{"formula": "elementary step H₂O* → OH* + H* on Ir(111) precovered with 1.9 cyclopentadienyl groups per nm²", "case": "lateral cell area: 1.61 nm²", "xc": "rev-vdW-DF2", "remark": "this method missed its lab check on clean surfaces' barriers; the layer rearranges into a lower form than its reference; the layer has a lower arrangement that the search missed; counts from the reactant's rearranged layer; the top may be too high, as its layer is in a higher form than the reactant's", "activation energy from the adsorbed reactant [eV]": 0.75}
{"formula": "reaction BH₃* → BH₂* + H* on Ru(0001) precovered with 1.3 hfac per nm²", "case": "1.59 nm² cell, hfac: hexafluoroacetylacetonate", "xc": "rev-vdW-DF2", "remark": "this method missed its lab check on clean surfaces' barriers", "activation energy from the adsorbed reactant [eV]": 0.31, "E_TS − E(separately adsorbed products) [eV]": 0.21}